Ca2TaPt4Si3 in P-4m2 was studied in r2SCAN+SOC, where its N(E) within ~0.2 eV of E_F equals 0.655 states/eV per atom.
V2MoS4Se2 in P-6m2 was studied in rev-vdW-DF2, where its mean atomic volume equals 18.6 Å³ per atom.